We ran PET-MAD-S 1.6+D3(BJ) (machine-learned potential) on CdSiBr6 in R-3 (remark: without LO-TO splitting) and found that its highest phonon wavenumber at q = 0 (without LO–TO splitting) is 302 cm⁻¹.
We ran AK13 on Ba3SiS4O in R3m and found that its average high-frequency dielectric constant is 3.726, its zero-frequency electronic refractive index (directional average) is 1.930 and its signed birefringence (n_ε − n_ω) is -0.159.
We ran PBEsol+D3 on BiLi4RbCsSb in Pmm2 (remark: without LO-TO splitting) and found that its highest phonon wavenumber at q = 0 (without LO–TO splitting) is 409 cm⁻¹.
When In2Y2S in R-3m is calculated with DFT-HSE06, the E_form is -1.05 eV per atom.